Calculated properties

Q: What does RPBE on rescaled r2SCAN geometries give for the W_Cu–F_Cu defect pair in Cu (copper) [Fm-3m] (supercell, N_sites = 108) (remark: the same calculation in r2SCAN missed its lab check on indium's pairs in Cu and Ag)?
A: The binding energy of the lowest-energy configuration found (positive = attractive) is 0.175 eV.